Computed values

thermal ALD of Rh on Rh(111) from [RhCl(CO)2]2, then NH3, doses: 10 Pa for 2 s then 100 Pa for 10 s, with 5 s purges / a mean-field microkinetic model on r2SCAN+rVV10//rev-vdW-DF2 (worse than guessing on published processes) (remark: this model missed its lab check; depends on steps whose barriers are unknown; the model has no sink for the precursor's carbon, so any that stays limits growth; the slab's lower magnetic state isn't used; unlimited, CVD-like growth from an endless supply of gas) / net growth per cycle (GPC) of Rh at 400 °C: 17 atoms/nm²
thermal ALD of RhSi on Si-terminated MnP-type RhSi(011) (axes b < a < c) from Rh(acac)3, then SiCl4, then H2, doses: 10 Pa for 2 s then 100 Pa for 10 s then 100 Pa for 10 s, with 5 s purges, acac: acetylacetonate / a mean-field microkinetic model on rev-vdW-DF2 (worse than guessing on published processes) (remark: this model missed its lab check; growth from the precursor alone may be false; the model has no sink for the precursor's carbon, so any that stays limits growth; no growth of RhSi; that may be false, as this functional puts deposition too far uphill) / net growth per cycle (GPC) of Rh at 100 °C: 0.00 atoms/nm² / net growth per cycle (GPC) of Si at 100 °C: 0.00 atoms/nm²